DFT results

## RuAl (space group Pm-3m, No. 221), substitutional Fe on the Ru sublattice at an anti-phase boundary on (112), fault vector 1/2[11-1], slid laterally off the ideal configuration
r2SCAN results
Bader charge of Fe at the site nearest the fault plane: -0.05 e
nearest-neighbor distance of Fe on the site nearest the fault plane: 2.466 Å
net atomic charge of Fe from Bader analysis, far from the fault: -0.15 e
distance between Fe and its closest neighboring atom, far from the fault: 2.657 Å
V_rel (far from the fault): 0.4 Å³

## α-Al2O3 (space group R-3c, No. 167), Ir interstitial (Ir_i), charge -1, atom: Ir with 3 O at 1.99 to 2.41 Å and 3 Al at 2.20 to 2.29 Å, part of the defect
r2SCAN results
net Bader charge on Ir in the ground state: -1.04 e

## hafnon (HfSiO4), B interstitial (B_i)
r2SCAN with HSE06 band edges results
remark: a lower state may be missing; the host's gap may be too narrow
ε(1+/1-) − E_v: 5.05 eV
E_c − ε(1+/1-): 2.19 eV

## H interstitial in 3:1:1 (In:Ga:Zn) amorphous In-Ga-Zn oxide, q = -1, H–In = 1.83 and 2.29 Å, nearest O at 2.57 Å from H
r2SCAN results
remark: a learned potential made the glass; this method's wavenumbers just missed their lab check
highest harmonic wavenumber of H: 1387 cm⁻¹
q_Bader(H): -0.45 e